r2SCAN gives the AuBaIn2Pd (001) surface (P4/nmm) (terminated by a half-occupied layer of Ba over Au) an electron work function of 1.87 eV.